Simulation summary

r²SCAN gives a free-standing 1.18 nm thick (110) film of HfSi2 in Cmcm (20 atomic layers, both faces Si-terminated and cut 0.38 Å above the next Si layer, 300 K, current along [001], by projection on atomic spheres) a layer-resolved ballistic conductance fraction (layer 7 from the top, Si plane) of 1.6 %, a layer-resolved ballistic conductance fraction (layer 8 from the top, Si plane) of 1.1 %, a layer-resolved ballistic conductance fraction (layer 9 from the top, Si plane) of 2.4 % and a layer-resolved ballistic conductance fraction (layer 10 from the top, Hf plane) of 6.5 %.

r2SCAN molecular dynamics gives one impact of a neutral 25 eV Ar atom on uncovered (-111) face of HfO2 in the monoclinic phase (θi = 0°, aimed at a spot 0.1 Å from the highest-lying Hf atom, trajectory line 1.69 Å from O lying at the top and 0.10 Å from Hf lying 0.9 Å below the top, T = 0 K, depth counted down from the host's highest atom, negative above it) (remark: the total energy wasn't well conserved; one trajectory, not a mean) a slab KE at t = 528 fs of 4.28 eV.